Calculated properties

| Compound | Space group | Theory | Result |
|---|---|---|---|
| PbCl2-type ThS2 | Pnma | PBE0 | theoretical bandgap 2.46 eV |
| half-Heusler TiNiSn | - | r2SCAN meta-GGA | energy required to separate the solid into free neutral atoms 4.78 eV atom⁻¹ |